Calculated properties

derived from a search for surface states (r2SCAN+rVV10) run on MgCd3Se4 in P-43m finished: fraction of the bulk semilocal band gap retained at the surface = 95 %
derived from a search for surface states (r2SCAN) run on orthorhombic hafnium tin oxide HfSnO4 in Cmmm, no. 65 finished: fraction of the bulk semilocal band gap retained at the surface = 65 %
derived from a search for surface states (r2SCAN) run on tetragonal strontium lanthanum scandium oxide SrLa2Sc2O7 in I4/mmm, no. 139 (remark: may differ on a face or cut of like energy) finished: fraction of the bulk semilocal band gap retained at the surface = 96 %
derived from a search for surface states (r2SCAN+rVV10) run on orthorhombic cadmium beryllium sulfide Cd3BeS4 in Pmn21, no. 31 (remark: may differ on a face or cut of like energy) finished: fraction of the bulk semilocal band gap retained at the surface = 100 %
derived from a search for surface states (r2SCAN) run on orthorhombic magnesium tantalum nitride Mg2TaN3 in Cmc21, no. 36 finished: fraction of the bulk semilocal band gap retained at the surface = 96 %
derived from a search for surface states (r2SCAN) run on orthorhombic copper magnesium indium selenide CuMg2InSe4 in Pmn21, no. 31 finished: fraction of the bulk semilocal band gap retained at the surface = 97 %
derived from a search for surface states (r2SCAN+rVV10) run on cubic BeTe (beryllium telluride) in F-43m, no. 216 finished: fraction of the bulk semilocal band gap retained at the surface = 85 %
derived from a search for surface states (r2SCAN) run on rh-indium(III) oxide (remark: may differ on a face or cut of like energy) finished: fraction of the bulk semilocal band gap retained at the surface = 80 %
derived from a search for surface states (r2SCAN) run on orthorhombic calcium molybdenum nitride Ca3MoN4 in Pmn21, no. 31 (remark: may differ on a face or cut of like energy) finished: fraction of the bulk semilocal band gap retained at the surface = 63 %
derived from a search for surface states (r2SCAN) run on rhombohedral barium niobium tungsten oxide Ba4Nb2WO12 in R-3m, no. 166 finished: fraction of the bulk semilocal band gap retained at the surface = 98 %
derived from a search for surface states (r2SCAN) run on ilmenite-type ZnSnO3 in R-3 finished: fraction of the bulk semilocal band gap retained at the surface = 100 %
derived from a search for surface states (r2SCAN) run on scheelite-type bismuth arsenate (remark: may differ on a face or cut of like energy) finished: fraction of the bulk semilocal band gap retained at the surface = 100 %
derived from a search for surface states (r2SCAN) run on wurtzite-derived zinc silicon nitride (remark: may differ on a face or cut of like energy) finished: fraction of the bulk semilocal band gap retained at the surface = 65 %
derived from a search for surface states (r2SCAN) run on orthorhombic BaNb2O6 (barium metaniobate) in Pmma, no. 51 (remark: may differ on a face or cut of like energy; the crystal distorts in a learned potential) finished: fraction of the bulk semilocal band gap retained at the surface = 100 %
derived from a search for surface states (r2SCAN) run on rhombohedral ordered Mg0.5Hg0.5O in R-3m, no. 166 finished: fraction of the bulk semilocal band gap retained at the surface = 100 %
derived from a search for surface states (r2SCAN+rVV10) run on B3 aluminum antimonide finished: fraction of the bulk semilocal band gap retained at the surface = 62 %
derived from a search for surface states (r2SCAN) run on cubic ordered Mg0.25Cd0.75O in P-43m, no. 215 finished: fraction of the bulk semilocal band gap retained at the surface = 70 %
derived from a search for surface states (r2SCAN+rVV10) run on BaTe3 in P-421m finished: fraction of the bulk semilocal band gap retained at the surface = 86 %
derived from a search for surface states (r2SCAN) run on monoclinic Lu2Te4O11 in C2/c, no. 15 finished: fraction of the bulk semilocal band gap retained at the surface = 83 %
derived from a search for surface states (r2SCAN+rVV10) run on Pb2GeTeSe2 in P3m1 (remark: may differ on a face or cut of like energy) finished: fraction of the bulk semilocal band gap retained at the surface = 98 %
derived from a search for surface states (r2SCAN+rVV10) run on TlPrTe2 in R-3m (remark: a narrow gap among heavy atoms, without spin-orbit coupling; 4f levels left out) finished: fraction of the bulk semilocal band gap retained at the surface = 100 %
derived from a search for surface states (r2SCAN) run on pyrochlore yttrium dititanate finished: fraction of the bulk semilocal band gap retained at the surface = 94 %
derived from a search for surface states (r2SCAN+rVV10) run on cubic ordered CdTe0.875Se0.125 in F-43m, no. 216 finished: fraction of the bulk semilocal band gap retained at the surface = 100 %
derived from a search for surface states (r2SCAN+rVV10) run on tetragonal ordered Cd0.2Zn0.8Se in I-4m2, no. 119 (remark: may differ on a face or cut of like energy) finished: fraction of the bulk semilocal band gap retained at the surface = 100 %